Computed values

Crystal; Space group; Functional; L* value; Redness (a*); CIE 1976 b* coordinate; C* value in CIELAB color space
Mg4PdPt15; P4/mmm; r2SCAN; 85; 1; 3; 3